According to transition-state theory on ωB97M-V//r²SCAN+rVV10, the reaction HfCl4 → HfCl3* + Cl* at a full inhibitor layer of hexanethiol (bound by HexSH + OH* → C6H13S* + H2O; 4.2 per nm²), less one molecule per cell, on OH-terminated amorphous HfO2 (6.7 OH nm⁻²) (A = 1.19 nm², P = 10 Pa) (remark: not checked against measurements; an unconfirmed saddle; one patch of a glass that a learned potential made; with estimated vibrations) has a log10 of the surface reaction rate constant relative to the adsorbed state, k in s⁻¹, T = 250 °C of 1.3. According to r2SCAN, a Ga atom (bonded to 4 O; 2.61 Å from the defect) at an O vacancy (charge +2; the missing O was bonded to 1 In and 2 Ga; nearest metals In at 2.1 Å, Ga at 2.6 Å, Ga at 2.6 Å, In at 3.3 Å and Zn at 3.4 Å) in low-density a-InGaZnO4 model with ρ = 5.53 g·cm⁻³ (remark: such values missed their lab check; a learned potential made the glass) has a ⁷¹Ga QCC (C_Q) of -19.5 MHz and an EFG tensor asymmetry of 0.84. According to r²SCAN+rVV10, a surface Ru atom (bonded to H and 9 Ru; level with the adsorbate-free surface's top heavy atom) beside the adsorbed product of the step SiMe3(NMe2) → SiMe3* + NMe2* on clean Ru(0001) (surface coverage 0.99 nm⁻²) (remark: the product may have lower forms) has a bond length d(Ru-H) of 2.06 Å, a d_min(Ru–Ru) of 2.54 Å and a length of the longest ruthenium–ruthenium bond of 2.72 Å. At the rev-vdW-DF2 level, CH3NH* dissociation into CH3* and NH* on the Co/Si-terminated CoSi2(110) surface shows a r(C···N) of the scissile bond in the transition structure of 2.06 Å, an imaginary frequency of the transition state (magnitude, rigid slab) of 530 cm^-1, a net QTAIM charge on the adsorbate in the transition state of -0.94 e and a zero-point vibrational energy correction to the forward reaction barrier of -0.14 eV. According to PBEsol, the band of the Si-H stretch of SiH2 bonded to two Si (2 modes per cell) at the reacting site after the step Si2H6(g) → Si2H5* + H* (at the two atoms of one dimer (bare Si and bare Si)) on clean Si0.75Ge0.25(001)-2×1 (simulation cell of 2.4 nm²) (remark: the product may have lower forms) has an average length of the stretching bonds of 1.502 Å. At the r2SCAN level, N impurity at the coincidence-matched Rh(111)/Ta(110) (bcc) heterointerface (interfacial solute density of one atom per 0.75 nm², 6:5 surface cells in coincidence at 19.5°, tantalum layer strained by -0.4% and -2.4%) (remark: this method missed its lab check; an idealized interface, with no sites tried inside the Ta; the host has moments that may be an artifact; the conductor would break within itself first) shows a Rice-Wang ΔW_sep per solute, solute retained on the cleaved Ta surface (< 0 embrittling) of -1.33 eV and a change in work of separation per unit area (solute on the Ta fracture surface) of -0.28 J/m2. At the detailed balance with unit sticking on r²SCAN+rVV10//rev-vdW-DF2 level, a SiI2 surface species on C54-TiSi2(131) with Si and Ti in the outermost layer (axis lengths a < b < c) (remark: the same calculation in rev-vdW-DF2 missed its lab check on binding energies; some starts fell apart, so it may be short-lived) shows a lg(k_des/s⁻¹) at T = 200 °C of -17.6, a lg(k_des/s⁻¹) at T = 300 °C of -11.5 and a lg(k_des/s⁻¹) at T = 400 °C of -7.3. According to LDA, La-doped tetragonal ZrO2 (P42/nmc, 6.25% cation substitution, 1.56% of O sites vacant for charge compensation) with dopants sequentially filling adjacent cation planes perpendicular to the b axis of the polar phase (unstrained Zr30La2O63 supercell) (remark: the same calculation in r2SCAN+rVV10 missed its lab check) has a relative energy (polar Pca2_1 phase = 0) of -12.5 meV per formula unit. At the PBEsol level, an isolated Mo adatom on Mo(110) with in-surface Mn at a concentration of 1/4 ML (remark: the same calculation in r2SCAN+rVV10 missed its lab check on metal adatoms; the added element's arrangement is assumed) shows an atomic adsorption energy with respect to the isolated atom (negative means binding) of -6.204 eV. At the r²SCAN-D4/SMD//B3LYP-D4 with no outer waters level, the aqueous conversion of [In(OH)(H2O)5]²⁺ (octahedral, singlet) to [In(OH)(H2O)6]²⁺ (pentagonal bipyramidal, singlet) (stoichiometry completed with H₂O(l)) (remark: not checked against measurements) shows a ΔG° at 25 °C of 12.9 kJ mol⁻¹. At the PBE0-D3(BJ)/SMD//B3LYP-D4 level, silicon oxidation by aqueous H2O2 in the cluster approximation (Si-Si bond of SiH2(OH)-SiH2OH) (microsolvated by 3 additional H2O, c(etchant) = 1 mol/L, oxidation in multiple steps) (remark: this method missed its lab check; in ωB97M-V/SMD it lies below a neighboring minimum, so is no barrier from that side) shows a relative Gibbs free energy of TS1 (Si-O bond forming and 3 H transfers, 25 °C, separated reactants set to zero) of 72.7 kJ mol⁻¹ and a free energy of the second transition state (2 hydrogen transfers) with respect to the isolated reactants at 25 °C of 73.0 kJ mol⁻¹. According to B2GP-PLYP-D3(BJ)//ωB97X-D3(BJ), the gas-phase dissociative ionization e⁻ + ZrCl(OMe)2 → Zr(OMe)2 + Cl⁺ + 2 e⁻ (remark: not checked against measurements; a ground state's spin is unsure) has a thermodynamic energy threshold E_thr at 0 K of 18.41 eV. According to ωB97M-V without VV10//ωB97X-D3(BJ), gaseous ZnEt2(thf) (name: diethyl(tetrahydrofuran)zinc) (remark: not checked against measurements) has a rotationally averaged electronic polarisability in the static limit of 19.1 Å^3. According to HSE06 on r²SCAN geometries, a single interstitial Mg atom in a-Al2SiO5 (EF = E_CBM − Eg/2) (remark: not checked against measurements; a learned potential made the glass) has a stable charge state q of 2 e. At the harmonic transition-state theory on RPBE//rev-vdW-DF2 level, the surface reaction MoBr4* + Si* → MoBr3* + SiBr* on the Si-terminated (112) surface of tetragonal MoSi2 (remark: a lower path, on which other bonds change too, may exist) shows a log10 of the forward rate constant in s⁻¹ at 200 °C, per site at unit coverages of 1.6, a log10 of the forward rate constant in s⁻¹ at 300 °C, per site at unit coverages of 3.5 and a log10 of the forward rate constant in s⁻¹ at 400 °C, per site at unit coverages of 4.8. At the r²SCAN on r²SCAN+rVV10 geometries level, a surface Si atom (bonded to O and 2 Si, and to O of the adsorbate; 1.4 Å below the adsorbate-free surface's top heavy atom) beside reacted acetylacetone (enol) (inserted into a surface Si-Si bond) on Si(100)-(2×1) with one OH and one H coadsorbed on each dimer in a non-alternating arrangement along the row (surface coverage 0.85 nm⁻²) (remark: other products may be lower) shows an initial-state Bader charge of Si (no core hole) of 1.62 e and a Bader charge on Si in the core-hole state, including the charge of the hole of 0.86 e.